Calculated properties

Formula, Space group, Theory, Average Ga-site bond length (4 nearest neighbors) [Å]
Ag2ZnGa2S5, No. 8, r2SCAN, 2.298
GaBAs2, No. 8, r2SCAN, 2.386